Simulation summary

ωB97X-D3(BJ) predicts that gaseous YI (name: yttrium monoiodide) has a Y-I distance of 2.703 Å.